At the rev-vdW-DF2 level, the band of the bend of CH bonded to two C and Hf (mixed with the C-C stretch of CH bonded to two C and Hf; the 3rd highest in wavenumber of 6 such; 6 modes per cell) at the reacting site after the step Si-H* + Hf(MeCp)2Me(OMe) → Si-Hf(MeCp)2(OMe)* + CH4 on H-saturated Si(100)-2×1 (two H per dimer, one on each Si) (1.2 nm² cell) (remark: the product may have lower forms) shows a mean harmonic wavenumber weighted by IR intensity of 1040 cm-1.
According to LAK on r2SCAN geometries, an O atom (bonded to 2 In and 1 Ga; 3.64 Å from the defect) at an O vacancy with one H 3.2 Å away (charge -1; as H on metal; the missing O was bonded to 3 In and 1 Ga; the metals nearest to the vacant site are Ga at 1.7 Å, In at 1.8 Å, In at 2.5 Å, Ga at 3.6 Å and Ga at 3.7 Å) in In-Ga-O in the amorphous phase (In:Ga at. ratio 1:1) (remark: such values missed their lab check; a learned potential made the glass; metals trap two of the electrons, and in HSE06 such forms are almost never as stable as charge +1) has a C_Q (e²qQ/h) of ¹⁷O of 4.68 MHz.
According to rev-vdW-DF2, an ordered monolayer of the carboxylic acid C8H8O2 (R-COOH → RCOO* + ½ H2, R = benzyl) on clean Au(111) (3.92 molecules per nm², 2 per cell) (remark: without the herringbone reconstruction) has an average number of bonds formed with the substrate of 2 per molecule and a mean molecule–substrate oxygen–gold bond distance of 2.23 Å.
According to LAK on r2SCAN geometries, an O atom (bonded to 2 Ga and 1 Zn; 3.26 Å from the defect) at an O vacancy (charge 0; the missing O was bonded to 1 In, 1 Ga and 2 Zn; nearest metals In at 1.6 Å, Ga at 1.9 Å, Zn at 2.1 Å, Zn at 2.1 Å and Zn at 3.5 Å) in amorphous In-Ga-Zn-O (In:Ga:Zn = 1:3:6) (remark: such values missed their lab check; a learned potential made the glass) has a C_Q (e²qQ/h) of ¹⁷O of 3.76 MHz.
According to r²SCAN, an O atom (neighbours Ga at 1.88 Å (which has 4 O), Ga at 1.90 Å (5 O), Ga at 1.91 Å (4 O); 2.16 Å from the defect) at an O vacancy (charge +2; the missing O was bonded to 2 Ga and 1 Zn; nearest metals Ga at 2.1 Å, Ga at 2.5 Å, Zn at 2.6 Å, Ga at 2.9 Å and Ga at 3.3 Å) in Ga-Zn-O in the amorphous phase (Ga:Zn at. ratio 5:1) (remark: such values missed their lab check; a learned potential made the glass; includes a lasting rearrangement of the glass) has a C_Q (e²qQ/h) of ¹⁷O of 6.55 MHz and an asymmetry η_Q of the quadrupole coupling tensor of 0.17.
According to BEEF-vdW on rev-vdW-DF2 geometries, an ordered monolayer of the alkyne C10H18 (R-C≡CH → RCC* + ½ H2, R = octyl) on bare Ir(111) (5.24 molecules per nm², 1 per cell) (remark: this kind of calculation missed its lab check; such changes were mostly too negative) has a change in work function after coating (Δφ) of -2.45 eV.
According to RPBE, V_O close to an interface of Si(001)/SiO2/Al-doped HfO2 (0.8 Å into the amorphous SiO2 from interface 2, the first interface of SiO2 with HfO2, total charge 0, reaction: Si-Si + H2 → Si-H + H-Si) (remark: one path at one site in one model; may include a change elsewhere in the stack; not checked against measurements) has a barrier for the forward reaction of 2.66 eV, a backward barrier of 2.48 eV and an energy of reaction (final minus initial state) of 0.18 eV.
At the r2SCAN-D4//ωB97X-D3(BJ) level, the gas-phase ligand exchange Rh(C2H4)2(acac) + GeH4 → RhH(C2H4)2 + GeH3OC(CH3)(CHC(CH3)(O)) (acac: acetylacetonate) (remark: not checked against measurements; a far lower saddle may exist) shows a H(TS) − ΣH(isolated starting reactants) at 298 K for step 1 of 2 on the singlet path of 24.3 kJ/mol.
At the r2SCAN-D4/SMD//B3LYP-D4 level, Ge-H scission in the germanium cluster model Ge(GeH3)3-H by H2O, assisted by H3PO4, in water (3 further explicit waters, etchant at 1 mol/L, direct path with no adduct) (remark: this method missed its lab check; the change with temperature is unreliable; ωB97M-V's barriers for Ge and SiGe are far above those from measured etch rates) shows a log₁₀(k_TST/s⁻¹) per bond (80 °C, [etchant] = 1 M) of -9.9 and a log₁₀(k_TST/s⁻¹) per bond (160 °C, [etchant] = 1 M) of -7.5.
According to r²SCAN, a hydroxyl's H at interstitial H (charge -1; with two electrons trapped on metals) in amorphous In-Ga-Zn-O (In:Ga:Zn = 2:2:1) (remark: such values missed their lab check, which had only other elements; a learned potential made the glass; some sites may ionize in a larger cell; some sites aren't minima in HSE06; some sites include a lasting rearrangement of the glass; most sites are probably less stable than at charge +1) has a ²H nuclear quadrupole coupling constant C_Q (mean absolute value, 33 sites) of 0.238 MHz, a smallest absolute ²H quadrupole coupling constant C_Q among 33 sites of 0.116 MHz, a largest absolute ²H quadrupole coupling constant C_Q among 33 sites of 0.310 MHz, a 1σ dispersion in the magnitude of C_Q (e²qQ/h) for ²H over 33 sites of 0.043 MHz and a size of the quadrupole coupling C_Q of ²H, mean over the 5 sites where its O is bonded to 2 In of 0.253 MHz.
At the PBEsol ΔSCF on r2SCAN+rVV10 geometries level, a Ti atom (in C9H21O3Ti; bonded to 3 O, and to 3 O of the surface) of the adsorbed product of the step O-H* + Ti(OiPr)4 → O-Ti(OiPr)3* + iPrOH on hydroxyl-terminated monoclinic HfO2 (-111) (terminal OH: 2.3 nm⁻², bridging OH: 2.3 nm⁻², H2O: 2.3 nm⁻²) (coverage 0.76 per nm²) (remark: its lab check passed, but had no case like this; its calibration, in a metal, may not carry over; the product may have lower forms; less sure for a transition metal in a compound) shows a Ti 2p3/2 BE (vs. E_vac of the adsorbate-free surface, one-point calibration to experiment) of 461.93 eV.
At the HSE06 on r2SCAN geometries level, an In atom (bonded to 5 O; 2.94 Å from the defect) at interstitial H (charge -1; as a hydroxyl; nearest metals In at 2.4 Å, In at 2.5 Å, In at 2.7 Å, In at 2.9 Å and In at 2.9 Å) in a-In2O3 (remark: such values missed their lab check, which had only other elements; a learned potential made the glass; it may ionize in a larger cell; metals trap two of the electrons, and in HSE06 such forms are almost never as stable as charge +1; includes a lasting rearrangement of the glass) shows an indium-115 quadrupolar coupling C_Q of 281 MHz.
According to r2SCAN+rVV10, a C atom (bonded to 2 H and 2 C) of intact adsorbed EtCOOH on ZrO2(-111) (monoclinic, clean surface) (coverage 0.75 per nm²) (remark: at best metastable, as a reacted form is lower; a bond of the surface opens) has a C–H bond length of 1.09 Å, a smallest bond length d(C–C) of 1.51 Å, a C-C bond length (max) of 1.52 Å and a height above the topmost non-hydrogen atom of the adsorbate-free surface of 2.4 Å.
At the r²SCAN level, the 13 O atoms (those within 4 Å of the defect) at an O vacancy with one H 2.1 Å away (charge -1; as H on metal; the missing O was bonded to 2 Ga and 1 Zn; the metals nearest to the vacant site are Ga at 1.4 Å, Ga at 1.4 Å, Zn at 1.9 Å, Ga at 3.8 Å and In at 3.8 Å) in low-density a-InGaZnO4 model with ρ = 5.24 g·cm⁻³ (remark: not checked against measurements; a learned potential made the glass; metals trap two of the electrons, and in HSE06 such forms are almost never as stable as charge +1; without the cell's charged background, about 0.2 eV higher per unit of positive charge) shows an initial-state ⟨E_B(defect) − E_B(no defect)⟩ for the O 1s level of the same atoms of -0.12 eV.
According to RPBE, an ordered substitutional alloy with Zn occupying 1/16 of the Ge sites in germanium [#227] (neutral Ge15Zn cell of symmetry F-43m, in tension along [111], other stresses relaxed) (remark: not checked against measurements; earlier instabilities weren't tested) has an ideal strength in tension (first peak of the true stress vs. strain curve) of 10.2 GPa, an engineering strain at the peak of the tensile stress–strain curve of 17.5 % and a relative change in ideal tensile strength (ITS) compared with the undoped material of -6.0 %.
At the HISS level, H_i in the interface region of Al2O3 on As-terminated GaAs(001) (8.8 Å into the GaAs from interface 1, the upper As-terminated (001) face of GaAs against Al2O3, bonded to 1 As + 1 Ga at charge +1, bonded to 1 Ga at charge -1) (remark: one site in one model; the same calculation in HSE06 missed its lab check) shows a +1/-1 CTL relative to the GaAs VBM of 1.02 eV.
According to transition-state theory on r2SCAN+rVV10, a single Ge adatom on the Al(110) surface (remark: this method missed its lab check on barriers; the search for paths was incomplete; a saddle lies slightly off the traced path; the prefactor is assumed, and may be tenfold off) has a single-path rate of place exchange between adatom and surface atom at 25 °C of 0.00032 s⁻¹, a single-path rate of place exchange between adatom and surface atom at 100 °C of 0.50 s⁻¹, a single-path rate of place exchange between adatom and surface atom at 250 °C of 2100 s⁻¹ and a single-path rate of place exchange between adatom and surface atom at 400 °C of 220000 s⁻¹.
At the LC-ωPBE-D3(BJ)/SMD//B3LYP-D4 level, oxidation of the Si-Si bond of SiF3-SiH3 (Si cluster model) by peracetic acid(aq) with HF(aq) (3 further explicit waters, etchant at 1 mol/L, its parts already together, multistep oxidation) (remark: this method missed its lab check; the change with temperature is unreliable) shows a log10 of the pseudo-first-order Eyring rate constant per bond in s⁻¹ at 80 °C and 1 mol/L preassociated etchant of 1.5.
At the PBEsol on rescaled r2SCAN geometries level, an extra Cl atom in amorphous Ru80P20 (mean over cells, without zero-point energy) (remark: not checked against measurements; a most stable site has a host atom moved to another place, and a lower one may have been missed; a site's energy may be too low, if the glass itself settled; for H in metallic glasses such barriers are mostly above the measured ones; a learned potential made the glass) shows an activation energy for diffusion of 2.44 eV.
According to r2SCAN on HSE06 geometries, the zirconium–aluminum complex (Zr_La–Al_La) in hexagonal lanthanum oxide (charge 0, spin 1/2, about Cs symmetry, nucleus: La with 7 O at 2.37 to 2.78 Å, 6.43 Å from the atom with the most spin, mean of 2 alike) (remark: this charge is never the stable one) has an atomic spin population (Voronoi partitioning) of 0.002 electrons.
At the HSE06 level, Ga on As's site next to a vacancy of As in zinc-blende GaAs [F-43m] (charge 0, spin 1/2, about C1 symmetry, nucleus: Ga with 3 As at 2.50 to 2.63 Å and 1 Ga at 2.80 Å, 5.2 Å from the atom with the most spin) (remark: the isotropic part lacks core polarization) shows a smallest-magnitude principal value of the ⁶⁹Ga hyperfine tensor of -60.8 MHz, a ⁶⁹Ga principal hyperfine coupling constant (second largest in magnitude) of -61.6 MHz and a ⁶⁹Ga principal hyperfine coupling constant (largest in magnitude) of -64.9 MHz.
According to rev-vdW-DF2, the band of the antisymmetric Mo-Cl stretch of Cl bonded to Mo (one mode per cell) at the reacting site after the step MoO2Cl2 → MoOCl2* + O* on clean Pt(111) (1.1 nm² cell) (remark: the product may have lower forms) has a mean bond length ⟨r⟩ of the stretching bonds of 2.280 Å.
According to ωB97M-V//r2SCAN+rVV10, GeH4 adsorbed on hydroxylated β-Ga2O3(010), with 5.8 terminal OH and 5.8 bridging OH per nm² (coverage 0.73 per nm², intact) (remark: not checked against measurements) has an E_ads (negative for stable adsorption) of -0.37 eV.
At the level of a mean-field microkinetic model on rev-vdW-DF2 (worse than guessing on published processes), thermal ALD of ZrSi2 on Si-terminated ZrSi2(021) (axes c < a < b) from Zr(N(CH3)2)4, then SiH3CH3 (doses: 10 Pa for 2 s then 100 Pa for 10 s, with 5 s purges) (remark: this model missed its lab check; growth from the precursor alone may be false; the model has no sink for the precursor's carbon, so any that stays limits growth; saturation is unsure, as dense layers rebuild the surface; no growth of ZrSi2, with solid C favoured; that may be false, as this functional puts deposition too far uphill; the precursor alone deposits more if its residues can form a compound; not yet steady) shows a net Si atom uptake per ALD cycle at 400 °C of 0.00 atoms/nm² and a net Zr atom uptake per ALD cycle at 400 °C of 0.00 atoms/nm².
According to GGA-PBEsol, polar orthorhombic (Pca21) HfO2 with Gd on 12.5% of the cation sites and F on 6.25% of the anion sites (stress-free, one quasi-random Hf28Gd4O60F4 cell, uniform polarization reversal through the tetragonal structure) (remark: the same calculation in r2SCAN+rVV10 missed its lab check; real films switch at far lower fields) has a forward-switching intrinsic E_c, from the steepest gradient of the energy–polarization path of 17.1 MV/cm and an intrinsic coercive field from max. dE/dP along the path, backward switching of 13.4 MV/cm.
According to DD-r2SCAN, Mn on the Y site in cubic yttrium sesquioxide (6-fold O-coordinated Y site, mean distance 2.28 Å, total magnetic moment 3 μB for q = +1 and 4 μB for q = 0) (remark: the carrier changes its orbital on the way; such barriers missed their lab check, and real ones can be far lower) has a Marcus electron-capture barrier, q = +1 of 1.25 eV.
According to RPBE ΔSCF on r2SCAN+rVV10 geometries, a C atom (in C8H21HfO4; bonded to 2 H, O and C; C-O 1.41 Å, C-C 1.52 Å; one of 3 alike) of reacted Hf(OEt)4 (turned into C8H21HfO4 (with H from the slab, on Ru)) on Ru(0001), with a full layer of H in fcc hollows (coverage 0.63 per nm²) (remark: not checked against measurements; other products may be lower) has a core-level C 1s binding-energy shift (relative to C bonded to 2 H, O and C in gaseous Hf(OEt)4, after adding the adsorbate-free surface's work function) of -0.89 eV.
According to r2SCAN+rVV10, t-phase Hf0.5Zr0.5O2 (space group P42/nmc) with 6.25 cation% Sn (clamped to the polar phase's (111) plane at -2% biaxial strain, in its own lowest orientation, one quasi-random Hf15Zr15Sn2O64 cell) (remark: the tetragonal cell is distorted, and is tetragonal only on average) has an effective coordination number of Sn of 5.7, an average bond length of Sn of 2.081 Å, an effective coordination number of Hf of 6.3, an average bond length of Hf of 2.120 Å, an effective coordination number of Zr of 6.3 and an average bond length of Zr of 2.132 Å.
At the harmonic transition-state theory on rev-vdW-DF2 level, the elementary step Si3H8(ads) + Br(ads) → SiH3SiH2SiH2(ads) + HBr(ads) on tetragonal MoSi2(112) (Si termination) precovered with 6.5 Br nm⁻² (1.24 nm² cell) (remark: this method missed its lab check on clean surfaces' barriers; the surface itself rearranges; the layer has a lower arrangement that the search missed; the barrier may be too high, as the path starts above the reactants' lowest state; the layer rearranges into a higher form than its reference, and a lower one may exist) shows a log10 k_fwd (s⁻¹ per site, unit coverages) at 200 °C of -11.8, a log10 k_fwd (s⁻¹ per site, unit coverages) at 300 °C of -7.7 and a log10 k_fwd (s⁻¹ per site, unit coverages) at 400 °C of -4.8.
At the B3LYP-D4/C-PCM with no outer waters level, Ti(C2H3O2)(H2O)5²⁺ (aq) (pentagonal bipyramidal, doublet, ligand bound by 2 carboxyl O; ligand, in any protonation state: acetate) shows an O–H bond length for the most positively charged H of 0.972 Å, a zero-point vibrational energy of 458.6 kJ/mol and a titanium coordination number (CN) of 7.
According to transition-state theory with Eckart tunneling on ωB97M-V//ωB97X-D3(BJ), the gas-phase ligand transfer Mo(allyl)Cp(CO)2 + Al(CH3)2Cl → MoCpCl(CO)2 + Al(CH2CHCH2)(CH3)2 (remark: not checked against measurements; one step's saddle wasn't found in DFT) has a log10(k_∞/cm³ molecule⁻¹ s⁻¹) at 100 °C of -32.2, a log10(k_∞/cm³ molecule⁻¹ s⁻¹) at 200 °C of -27.1, a log10(k_∞/cm³ molecule⁻¹ s⁻¹) at 300 °C of -24.3 and a log10(k_∞/cm³ molecule⁻¹ s⁻¹) at 400 °C of -22.9.
According to r²SCAN, the F-43m GaAs host with calcium incorporated at 3.12% of the gallium lattice positions (6.9×10²⁰ cm⁻³) (periodic array of neutral dopants, at the undoped r2SCAN lattice, no spin-orbit coupling) (remark: not checked against measurements) has a Fermi level position below the VBM in a rigid-band model of the undoped host with the same number of holes of 0.225 eV and a rigid-band density of states at the Fermi level of the undoped host at the same hole concentration of 4.7e+21 per eV per cm³.